DFT results

r2SCAN+SOC predicts that Ge-site Ga in Hf2Ge (No. 140) (1 out of 8) (remark: doubtful: it includes the strain energy of another functional's geometry) has a substitution energy of 0.6 eV.

r2SCAN+D3(BJ) gives Y-site La in Ba2YB2O6Cl (No. 11) (1 out of 4) (remark: doubtful: it includes the strain energy of another functional's geometry) a substitution energy of 0.7 eV.

GGA-PBEsol gives Ta-site Sc in rock-salt TaC (No. 225) (1 out of 27) a substitution energy of -0.9 eV.

GGA-PBEsol predicts that O-site As (next to 1 Sn) in K2NiF4-type Ba2SnO4 (1 out of 20) has a substitution energy of 6.0 eV.

AM05 gives As-site Si in AlB2PAs2 (No. 44) (1 out of 18) (remark: doubtful: it includes the strain energy of another functional's geometry) a substitution energy of 1.0 eV.

OFR2 predicts that Sb-site Bi in anti-Th3P4-type Y4Sb3 (1 out of 12) (remark: doubtful: it includes the strain energy of another functional's geometry) has a substitution energy of 0.6 eV.

SevenNet-0 (machine-learned potential) gives Ni-site Ag in TiNiAl5 (No. 123) (1 out of 4) a substitution energy of 1.7 eV.

r2SCAN+D3(BJ) predicts that S-site As (site 2 of 6) in Mg3Cd4S6Se (No. 8) (1 out of 12) (remark: doubtful: it includes the strain energy of another functional's geometry) has a substitution energy of 3.4 eV.

r²SCAN predicts that Mg-site Ca in MgAg2Zn (No. 225) (1 out of 8) has a substitution energy of 0.2 eV.

GGA-PBEsol predicts that Cs substituting for Ba in BaYMnS4 (P21/m) (1 in 4) has a substitution energy of 2.5 eV.

r²SCAN gives Pd-site As in MoSi2-type Ti2Pd (1 out of 9) a substitution energy of -0.4 eV.

GGA-PBEsol gives B-site Cl in NbB2 (No. 164) (1 out of 36) a substitution energy of 8.2 eV.